Formula, Space group, Case, Functional, Remark, Result
hexagonal Te2Ti6Zn, P-62m, -, PET-MAD-S 1.6 (machine-learned potential), -, volume 17.9 Å³ per atom
tetragonal Co2NiW, P4/mmm, "Pd replacing Ni (Pd_Ni), substitution level 1/8", HISS, "doubtful: the average over energy may be far from the value at the Fermi level itself, and can even change the other way", density of states within about 0.4 eV of the Fermi level 0.380 states/eV per atom
rhombohedral Bi2CaHfO6, R3, "Sb replacing Bi (Sb_Bi) (site 2 of 2), substitution level 1/6", HSE06 hybrid DFT, -, calculated widest gap near the Fermi level 4.250 eV; calculated gap between filled and empty levels 4.250 eV
2H delafossite copper(I) aluminate, -, "Zr replacing Cu (Zr_Cu), substitution level 1/8", DFT-LDA, -, net spin moment of the cell 1.005 μB; largest spin moment on one atom 0.332 μB